DFT results

When tetragonal Ca<sub>2</sub>La<sub>2</sub>Ir (P4/mmm) is calculated with r2SCAN, the ab-plane electron-phonon resistivity at 300 K is 51.17 micro-ohm cm, the ρ<sub>ph</sub>(300 K) along c is 56.96 micro-ohm cm, the electron-phonon mass enhancement parameter λ is 0.360 and the mean free path of electrons at 300 K is 5.931 nm.
We ran r2SCAN on rhombohedral Cu<sub>2</sub>Si (R-3m) and found that its ab-plane electron-phonon resistivity at 300 K is 9.576 micro-ohm cm, its ρ<sub>ph</sub>(300 K) along c is 13.13 micro-ohm cm, its electron-phonon mass enhancement parameter λ is 0.433 and its mean free path of electrons at 300 K is 9.865 nm.
When rhombohedral Mo<sub>2</sub>CGe (R3m) is calculated with r2SCAN, the ab-plane electron-phonon resistivity at 300 K is 60.20 micro-ohm cm, the ρ<sub>ph</sub>(300 K) along c is 83.89 micro-ohm cm, the electron-phonon mass enhancement parameter λ is 1.596 and the mean free path of electrons at 300 K is 1.633 nm.
When WMoRu2 (P4/mmm) is calculated with r2SCAN (remark: doubtful), the ab-plane electron-phonon resistivity at 300 K is 15.53 micro-ohm cm, the ρ<sub>ph</sub>(300 K) along c is 20.57 micro-ohm cm, the electron-phonon mass enhancement parameter λ is 1.127 and the mean free path of electrons at 300 K is 3.518 nm.